* Co2VTe3 [P21/m]: r²SCAN+rVV10 orbital-resolved DOS at EF for Co 3d (eV⁻¹ per Co atom) 0.70, orbital-resolved DOS at EF for V 3d (eV⁻¹ per V atom) 0.34, orbital-resolved DOS at EF for Te 5s (eV⁻¹ per Te atom) 0.007, orbital-resolved DOS at EF for Te 5p (eV⁻¹ per Te atom) 0.16
* Pd5Ta [Cmmm]: r2SCAN meta-GGA C11 280 GPa, C12 166 GPa, C13 161 GPa, C22 274 GPa, C23 157 GPa, C33 284 GPa